| compound | system | theory | remark | molecular adsorption energy (negative if bound) [eV] |
|---|---|---|---|---|
| OH-terminated amorphous SiO₂ (4.1 OH nm⁻²) | AsH3 adsorbed, 1.45 nm² cell | HSE06-D3(BJ)//r²SCAN+rVV10 | not checked against measurements; one patch of a glass that a learned potential made; the slab has a lower form | -0.53 |